DFT results

1. bare W(110) surface, reaction HfCp(NMe2)3 → C11H22HfN3* + H* (by C-H scission; HfCp(NMe2)3 = (cyclopentadienyl)tris(dimethylamido)hafnium) at a full inhibitor layer of trimethoxy(propyl)silane (bound by Si(nPr)(OMe)3 → SiC5H13O2* + CH2O* + ½ H2; 2.0 per nm²), 1.48 nm² periodic slab, gas held at 10 Pa: transition-state theory on rev-vdW-DF2//r²SCAN+rVV10 (remark: not checked against measurements; the inhibitors move aside, over an unknown barrier; with estimated vibrations) Arrhenius activation energy of the surface reaction starting from the adsorbed state at 250 °C 1.60 eV, decadic logarithm of the rate coefficient in s⁻¹ for reaction out of the adsorbed state at 250 °C -7.2, log10 of the reactive uptake coefficient at 250 °C -19.5
2. amorphous SiO2 with 4.1 OH per nm², reaction O-H* + butanal → O-(butanal·H)*, 1.45 nm² cell, gas at 10 Pa: transition-state theory on optB88-vdW//r²SCAN+rVV10 (remark: r2SCAN+rVV10 missed its lab check on sticking probabilities; one patch of a glass that a learned potential made; the slab has a lower form) Arrhenius activation energy of the surface reaction starting from the adsorbed state at 250 °C 1.18 eV, decadic logarithm of the rate coefficient in s⁻¹ for reaction out of the adsorbed state at 250 °C 1.0, log10 of the back-reaction rate constant in s⁻¹ at 250 °C 7.6, log10 of forward reaction events per site per second at 250 °C, disregarding the reverse reaction -0.5
3. β-Si3N4(0001) with 6.0 OH and 6.0 NH per nm², carrying the product of O-H* + MoCl5 → O-MoCl4* + HCl, reaction MoCl4* + H2 → MoHCl3* + HCl, 1.50 nm² cell, gas at 10 Pa: transition-state theory on rev-vdW-DF2//r²SCAN+rVV10 (remark: not checked against measurements; the precursor's own reaction is doubtful; the slab has a lower form) Arrhenius activation energy of the surface reaction starting from the adsorbed state at 250 °C 0.99 eV, decadic logarithm of the rate coefficient in s⁻¹ for reaction out of the adsorbed state at 250 °C -1.0, log10 of the back-reaction rate constant in s⁻¹ at 250 °C 8.9, Arrhenius activation energy for product desorption into the gas phase at 250 °C 0.24 eV, base-10 logarithm of the product desorption rate constant in s⁻¹ at 250 °C 12.7, log10 of the reactive uptake coefficient at 250 °C -13.1
4. bare Mo(110), reaction SiMe2(nBu)(NMe2) → C8H20NSi* + H* (by C-H scission; SiMe2(nBu)(NMe2) = butyl(dimethylamino)dimethylsilane), 1.12 nm² cell, gas at 10 Pa: transition-state theory on rev-vdW-DF2//r²SCAN+rVV10 (remark: this method missed its lab check on sticking probabilities; crowded by its periodic images) Arrhenius activation energy of the surface reaction starting from the adsorbed state at 250 °C 0.30 eV, decadic logarithm of the rate coefficient in s⁻¹ for reaction out of the adsorbed state at 250 °C 9.7, log10 of the back-reaction rate constant in s⁻¹ at 250 °C 0.8, log10 of the reactive uptake coefficient at 250 °C 0.0
5. bare Cu(111) surface, reaction Ru(EtCp)2 → C14H17Ru* + H* (by C-H scission; Ru(EtCp)2 = bis(ethylcyclopentadienyl)ruthenium) at a full inhibitor layer of benzenethiol (bound by PhSH → C6H5S* + ½ H2; 5.4 per nm²), less one molecule per cell,, 1.48 nm² periodic slab, gas held at 10 Pa: transition-state theory on rev-vdW-DF2//r²SCAN+rVV10 (remark: not checked against measurements; an unconfirmed saddle; the inhibitors move aside, over an unknown barrier; with estimated vibrations) Arrhenius activation energy of the surface reaction starting from the adsorbed state at 250 °C 2.75 eV, decadic logarithm of the rate coefficient in s⁻¹ for reaction out of the adsorbed state at 250 °C -12.6, log10 of the back-reaction rate constant in s⁻¹ at 250 °C 11.4, log10 of the reactive uptake coefficient at 250 °C -27.0
6. bare Ru(0001) surface, reaction Ru(chd)(CO)3 → Ru(chd)(CO)2* + CO* (Ru(chd)(CO)3 = tricarbonyl(1,3-cyclohexadiene)ruthenium), 1.01 nm² periodic slab, gas held at 10 Pa: transition-state theory on r²SCAN+rVV10 (remark: this method missed its lab check on sticking probabilities) Arrhenius activation energy of the surface reaction starting from the adsorbed state at 250 °C 0.17 eV, log10(ν / s⁻¹) of the reaction out of the adsorbed state at 250 °C 13.0, decadic logarithm of the rate coefficient in s⁻¹ for reaction out of the adsorbed state at 250 °C 11.4, log10 of the back-reaction rate constant in s⁻¹ at 250 °C 4.7, log10 of the reactive uptake coefficient at 250 °C 0.0
7. bare Co(0001) surface, reaction MoO2Cl2 → MoOCl2* + O* at a full inhibitor layer of butanethiol (bound by BuSH → C4H9S* + ½ H2; 6.1 per nm²), 1.47 nm² periodic slab, gas held at 10 Pa: transition-state theory on optB88-vdW//r²SCAN+rVV10 (remark: not checked against measurements; from a constrained structure, not a true saddle; the inhibitors move aside, over an unknown barrier; the top may be a constrained point on the way into the layer; with estimated vibrations) Arrhenius activation energy of the surface reaction starting from the adsorbed state at 400 °C 2.79 eV, decadic logarithm of the rate coefficient in s⁻¹ for reaction out of the adsorbed state at 400 °C -8.1, log10 of the back-reaction rate constant in s⁻¹ at 400 °C 4.5, log10 of forward reaction events per site per second at 400 °C, disregarding the reverse reaction -17.1
8. bare TiN(100) slab, reaction Ru(tmm)(CO)3 → Ru(tmm)(CO)2* + CO* (Ru(tmm)(CO)3 = tricarbonyl(trimethylenemethane)ruthenium) at a full inhibitor layer of benzenethiol (bound by PhSH → C6H5S* + ½ H2; 2.8 per nm²), less one molecule per cell,, 1.78 nm² periodic slab, gas held at 10 Pa: transition-state theory on optB88-vdW//r²SCAN+rVV10 (remark: not checked against measurements; a spectator ligand has slipped on or left its metal; an unconfirmed saddle; its electronic state is in doubt; with estimated vibrations) Arrhenius activation energy of the surface reaction starting from the adsorbed state at 250 °C 1.46 eV, decadic logarithm of the rate coefficient in s⁻¹ for reaction out of the adsorbed state at 250 °C -1.0, log10 of forward reaction events per site per second at 250 °C, disregarding the reverse reaction -5.1